| Formula | System | Theory | Remark | Result |
|---|---|---|---|---|
| near-interfacial V_O defect containing 2 added F atoms, a-Al₂O₃ on a-InGaZnO₄ | in the amorphous Al₂O₃, 2.0 Å away from interface 2 | r²SCAN | one site in one model; not checked against measurements | total energy gain from adding 2 free F atoms, charge state 0 throughout 11.97 eV |
| near-interfacial V_O defect containing 2 added F atoms, a-SiO₂ on a-InGaZnO₄ | in the amorphous InGaZnO₄, 6.4 Å away from interface 1 | HSE | one site in one model; not checked against measurements | total energy gain from adding 2 free F atoms, charge state 0 throughout 9.28 eV |
| near-interfacial V_O defect containing 2 added F atoms, a-HfO₂ on a-InGaZn₄O₇ | in the amorphous InGaZn₄O₇, 1.8 Å away from interface 1 | r²SCAN | one site in one model; a lower structure may be missing; not checked against measurements | binding energy against dissociation into 2 free F atoms (positive = bound), at EF = EV of amorphous InGaZn₄O₇ 5.31 eV; total energy gain from adding 2 free F atoms, with the Fermi level in the middle of the gap of amorphous InGaZn₄O₇ 6.63 eV; Eb relative to 2 free F atoms (positive if bound), EF at the CBM of a-InGaZn₄O₇ 7.95 eV |
| near-interfacial V_O defect containing 2 added F atoms, a-Al₂O₃ on a-InGaZn₄O₇ | in the amorphous Al₂O₃, 5.2 Å away from interface 1 | r²SCAN | one site in one model; includes a wider rearrangement of the stack; not checked against measurements | total energy gain from adding 2 free F atoms, charge state 0 throughout 12.29 eV |